Simulation summary

We ran r2SCAN meta-GGA on the (111) surface of NiPd2Zn (Fm-3m) and found that its surface energy is 1.82 J/m2.